Computed values

1. CuNiP₂Sr (F222), I4̄m2-type ordering: optPBE-vdW DOS within ~0.4 eV of E_F 0.336 states/eV per atom
2. ReS₂Te₂W (Cm), P = 2 GPa: r2SCAN+D3(BJ) DOS within ~0.4 eV of E_F 0.184 states/eV per atom
3. Al₃Nb₂Ni (P6₃/mmc), under biaxial strain of -2.4% in the (101̄0) plane: AM05 DOS within ~0.4 eV of E_F 0.458 states/eV per atom
4. O₃PbRu (Pnma), P = 8 GPa: LDA DOS within ~0.4 eV of E_F 0.740 states/eV per atom, maximum site-projected spin moment 0.001 Bohr magnetons
5. Al₃CoCu₈Ti₄ (P4/mmm), P = 4 GPa: r2SCAN+rVV10 DOS within ~0.4 eV of E_F 0.541 states/eV per atom, degree of spin polarisation around E_F 3.69 %, maximum site-projected spin moment 1.775 Bohr magnetons
6. BHfZr (P2/m): optB88-vdW DOS within ~0.4 eV of E_F 0.637 states/eV per atom
7. Au8Ag2InGa (P2/m): HSE06 DOS within ~0.4 eV of E_F 0.246 states/eV per atom
8. Ti8SnGeN4O2 (Imm2), -1.2% biaxial strain in the (001) plane: HSE06 DOS within ~0.4 eV of E_F 0.389 states/eV per atom